compound & system & theory & remark & minimum Mg–W separation [Å] & minimum Mg-Mg distance [Å] & q$_{Bader}$(Mg solute) [e] & dilation normal to the GB plane relative to the clean GB [Å] \\
\hline
Mg at the Σ5 (310)[001] symmetric tilt grain boundary in bcc W & substitutional at W site, 6.3 solute atoms/nm² & r2SCAN & the solute changed the boundary's structure & 2.80 & 3.17 & 1.55 & 0.12 \\